Computed values

## LiSbTe2 [R-3m, no. 166], biaxial ε∥ = -2%, (0001) plane
HSE06@PBE results
theoretical minimum direct band gap: 1.246 eV